Simulation summary

When a sheet of 1T-HfSe2 in P-3m1 (4 layers) is calculated with r2SCAN+rVV10, the computed band gap is 0.85 eV. In the lab, HfSe2 (P-3m1) shows a band gap of 1.13 eV (n-type).
When RbSrCl3 in Cmcm is calculated with GGA-PBE, the formation energy is -2.34 eV per atom.